Calculated properties

compound; symmetry; case; method; mean atomic volume [A^3/atom]
intermetallic CoAg2Cu; P2/m; -0.8% biaxial strain in the (010) plane; EAM (force field); 14
ZrHfO4; P-4m2; -; SevenNet-l3i5 (machine-learned potential); 12
Al4Ga2N3Sb3; P3m1; at 2 GPa; r2SCAN+rVV10; 17
TaSbSe5; I4mm; -; MACE-MPA-0 (machine-learned potential); 47